At the HSE level, the vacancy-magnesium pair (V_P–Mg_Ga) in zincblende GaP (charge -3, spin 1/2, about Cs symmetry, nucleus: P with 3 Ga at 2.33 to 2.34 Å and 1 Mg at 2.59 Å, 4.28 Å from the atom with the most spin, mean of 2 alike) (remark: the isotropic part lacks core polarization) shows a smallest-magnitude principal value of the ³¹P hyperfine tensor of 26.3 MHz, an intermediate-magnitude principal value of the ³¹P hyperfine tensor of 26.6 MHz and a largest-magnitude principal value of the ³¹P hyperfine tensor of 35.5 MHz.